Within HSE06, Mn2NiO8 (P-3, no. 147) (parallel spin configuration) is found to have a highest spin moment of any atom of 1.573 Bohr magnetons.